crystal, space group, theory, result
tetragonal YPd7Sn2, "I4/mmm, #139", r²SCAN, imaginary part of the interband dielectric function at 3 eV 13; imaginary part of the interband dielectric function at 5 eV 6.2
tetragonal CaIrGeSi2, "I4mm, #107", r²SCAN, imaginary part of the interband dielectric function at 0.5 eV 63; imaginary part of the interband dielectric function at 0.75 eV 56; imaginary part of the interband dielectric function at 1 eV 37; imaginary part of the interband dielectric function at 1.25 eV 28; imaginary part of the interband dielectric function at 1.5 eV 32; imaginary part of the interband dielectric function at 2 eV 16
trigonal La2AgIn3, "P3m1, #156", r²SCAN, imaginary part of the interband dielectric function at 3 eV 11; imaginary part of the interband dielectric function at 5 eV 7.7
hexagonal LaNiSn, "P-62m, #189", r²SCAN, imaginary part of the interband dielectric function at 0.5 eV 18; imaginary part of the interband dielectric function at 0.75 eV 38; imaginary part of the interband dielectric function at 1 eV 35; imaginary part of the interband dielectric function at 1.25 eV 31; imaginary part of the interband dielectric function at 1.5 eV 34; imaginary part of the interband dielectric function at 2 eV 19
tetragonal ordered Pt2Ge0.5Si0.5, "P4/mmm, #123", r²SCAN, imaginary part of the interband dielectric function at 3 eV 11; imaginary part of the interband dielectric function at 5 eV 8.1
tetragonal Ca4GeAs, "P4/mmm, #123", r²SCAN, imaginary part of the interband dielectric function at 3 eV 7.5; imaginary part of the interband dielectric function at 5 eV 7.7
monoclinic Ni4AlSi2, "P21/m, #11", r²SCAN, imaginary part of the interband dielectric function at 0.5 eV 74; imaginary part of the interband dielectric function at 0.75 eV 49; imaginary part of the interband dielectric function at 1 eV 38; imaginary part of the interband dielectric function at 1.25 eV 24; imaginary part of the interband dielectric function at 1.5 eV 20; imaginary part of the interband dielectric function at 2 eV 13
tetragonal Hf2MnPt, "P4/mmm, #123", r²SCAN, imaginary part of the interband dielectric function at 3 eV 19; imaginary part of the interband dielectric function at 5 eV 9.8
C15 SrAl2, -, r²SCAN, imaginary part of the interband dielectric function at 0.5 eV 82; imaginary part of the interband dielectric function at 0.75 eV 39; imaginary part of the interband dielectric function at 1 eV 28; imaginary part of the interband dielectric function at 1.25 eV 16; imaginary part of the interband dielectric function at 1.5 eV 27; imaginary part of the interband dielectric function at 2 eV 15
AgPb2Cl6, P42/mnm, r2SCAN+rVV10, imaginary part of the interband dielectric function at 0.5 eV 7.4; imaginary part of the interband dielectric function at 0.75 eV 4.2; imaginary part of the interband dielectric function at 1 eV 2.1; imaginary part of the interband dielectric function at 1.25 eV 1.0; imaginary part of the interband dielectric function at 1.5 eV 1.0; imaginary part of the interband dielectric function at 2 eV 0.87
cubic Ti2ReOs, "Fm-3m, #225", r²SCAN, imaginary part of the interband dielectric function at 3 eV 25; imaginary part of the interband dielectric function at 5 eV 15
tetragonal HfTi2Ru, "P4/mmm, #123", r²SCAN, imaginary part of the interband dielectric function at 0.5 eV 59; imaginary part of the interband dielectric function at 0.75 eV 39; imaginary part of the interband dielectric function at 1 eV 28; imaginary part of the interband dielectric function at 1.25 eV 28; imaginary part of the interband dielectric function at 1.5 eV 28; imaginary part of the interband dielectric function at 2 eV 25
rhombohedral LaAuSbS, "R-3m, #166", r2SCAN+rVV10, imaginary part of the interband dielectric function at 3 eV 13; imaginary part of the interband dielectric function at 5 eV 7.4
tetragonal Y4NiZn3, "P4/mmm, #123", r²SCAN, imaginary part of the interband dielectric function at 3 eV 12; imaginary part of the interband dielectric function at 5 eV 5.9
Sc2IrPt3Si4, P-4m2, r²SCAN, imaginary part of the interband dielectric function at 0.5 eV 27; imaginary part of the interband dielectric function at 0.75 eV 13; imaginary part of the interband dielectric function at 1 eV 12; imaginary part of the interband dielectric function at 1.25 eV 18; imaginary part of the interband dielectric function at 1.5 eV 22; imaginary part of the interband dielectric function at 2 eV 16
TiNb2Si6, C222, r²SCAN, imaginary part of the interband dielectric function at 3 eV 19; imaginary part of the interband dielectric function at 5 eV 20
monoclinic PtGe2, "P21/c, #14", r²SCAN, imaginary part of the interband dielectric function at 3 eV 18; imaginary part of the interband dielectric function at 5 eV 8.9
tetragonal ScFeNiP2, "I-4m2, #119", r²SCAN, imaginary part of the interband dielectric function at 3 eV 13; imaginary part of the interband dielectric function at 5 eV 9.1
hexagonal YNi6As4, "P-6m2, #187", r²SCAN, imaginary part of the interband dielectric function at 3 eV 12; imaginary part of the interband dielectric function at 5 eV 9.7
orthorhombic Pd6Cu5Ag, "Cmmm, #65", r²SCAN, imaginary part of the interband dielectric function at 0.5 eV 16; imaginary part of the interband dielectric function at 0.75 eV 25; imaginary part of the interband dielectric function at 1 eV 24; imaginary part of the interband dielectric function at 1.25 eV 24; imaginary part of the interband dielectric function at 1.5 eV 22; imaginary part of the interband dielectric function at 2 eV 15
Ni3RhAl4, P4/mmm, r²SCAN, imaginary part of the interband dielectric function at 0.5 eV 58; imaginary part of the interband dielectric function at 0.75 eV 26; imaginary part of the interband dielectric function at 1 eV 18; imaginary part of the interband dielectric function at 1.25 eV 18; imaginary part of the interband dielectric function at 1.5 eV 9.3; imaginary part of the interband dielectric function at 2 eV 7.6
cubic ScTaRh6, "Fm-3m, #225", r²SCAN, imaginary part of the interband dielectric function at 0.5 eV 42; imaginary part of the interband dielectric function at 0.75 eV 32; imaginary part of the interband dielectric function at 1 eV 49; imaginary part of the interband dielectric function at 1.25 eV 42; imaginary part of the interband dielectric function at 1.5 eV 51; imaginary part of the interband dielectric function at 2 eV 22
orthorhombic Ba2Pd3P3, "Immm, #71", r²SCAN, imaginary part of the interband dielectric function at 3 eV 8.3; imaginary part of the interband dielectric function at 5 eV 6.6
tetragonal Sc2MgSiC, "P4/mmm, #123", r²SCAN, imaginary part of the interband dielectric function at 0.5 eV 11; imaginary part of the interband dielectric function at 0.75 eV 12; imaginary part of the interband dielectric function at 1 eV 18; imaginary part of the interband dielectric function at 1.25 eV 18; imaginary part of the interband dielectric function at 1.5 eV 17; imaginary part of the interband dielectric function at 2 eV 17
tetragonal CaCuZnSi2, "I-4m2, #119", r²SCAN, imaginary part of the interband dielectric function at 3 eV 19; imaginary part of the interband dielectric function at 5 eV 7.4
orthorhombic Ca3YB24, "Cmmm, #65", r²SCAN, imaginary part of the interband dielectric function at 0.5 eV 13; imaginary part of the interband dielectric function at 0.75 eV 3.1; imaginary part of the interband dielectric function at 1 eV 0.89; imaginary part of the interband dielectric function at 1.25 eV 0.39; imaginary part of the interband dielectric function at 1.5 eV 0.24; imaginary part of the interband dielectric function at 2 eV 0.35
orthorhombic CaIrZn4, "Pmma, #51", r²SCAN, imaginary part of the interband dielectric function at 0.5 eV 73; imaginary part of the interband dielectric function at 0.75 eV 64; imaginary part of the interband dielectric function at 1 eV 38; imaginary part of the interband dielectric function at 1.25 eV 33; imaginary part of the interband dielectric function at 1.5 eV 30; imaginary part of the interband dielectric function at 2 eV 16
orthorhombic CaMgSi2, "Pnma, #62", r²SCAN, imaginary part of the interband dielectric function at 0.5 eV 46; imaginary part of the interband dielectric function at 0.75 eV 32; imaginary part of the interband dielectric function at 1 eV 20; imaginary part of the interband dielectric function at 1.25 eV 14; imaginary part of the interband dielectric function at 1.5 eV 11; imaginary part of the interband dielectric function at 2 eV 12
tetragonal Y5ZnSi2, "I4/mcm, #140", r²SCAN, imaginary part of the interband dielectric function at 0.5 eV 78; imaginary part of the interband dielectric function at 0.75 eV 50; imaginary part of the interband dielectric function at 1 eV 29; imaginary part of the interband dielectric function at 1.25 eV 20; imaginary part of the interband dielectric function at 1.5 eV 19; imaginary part of the interband dielectric function at 2 eV 11
hexagonal BaZrZn4, "P6/mmm, #191", r²SCAN, imaginary part of the interband dielectric function at 3 eV 8.8; imaginary part of the interband dielectric function at 5 eV 8.9
Cu4In, Imma, r²SCAN, imaginary part of the interband dielectric function at 3 eV 10; imaginary part of the interband dielectric function at 5 eV 6.2
monoclinic Y6Bi3SbSe2, "C2/m, #12", r2SCAN+rVV10, imaginary part of the interband dielectric function at 0.5 eV 1.9; imaginary part of the interband dielectric function at 0.75 eV 1.1; imaginary part of the interband dielectric function at 1 eV 2.0; imaginary part of the interband dielectric function at 1.25 eV 4.8; imaginary part of the interband dielectric function at 1.5 eV 5.6; imaginary part of the interband dielectric function at 2 eV 8.8